DFT results

Calculations on Pt(001) on HfSiO4(100) (zircon structure) with r2SCAN+rVV10 with HSE06 band edges yield an n-type Schottky barrier of 3.59 eV.
With r2SCAN+rVV10 with HSE06 band edges, we obtain for Pnma MoO3(100) on R-3m Sb2Te3(0001) a valence-band edge of MoO$_3$ above that of Sb$_2$Te$_3$ of -2.54 eV and a conduction-band edge of MoO$_3$ above that of Sb$_2$Te$_3$ of 0.455 eV.
With r2SCAN+rVV10, we obtain for F$\bar{4}$3m AlP (111)A with a Fm$\bar{3}$m Ag (111) overlayer a shortest interatomic distance across the interface of 2.60 Å and an interface dipole of 0.476 eV.
Calculations on ZnMoO4 (P-1) with r2SCAN+rVV10 yield a W$_{ad}$ on Ag(001) (r²SCAN+rVV10) of 0.71 J/m², an interfacial energy γ with the silver (001) surface calculated using r2SCAN+rVV10 of 1.05 J/m² and a ratio of work of adhesion to work of cohesion for the interface with Ag(001) (DFT, r2SCAN+rVV10) of 0.28.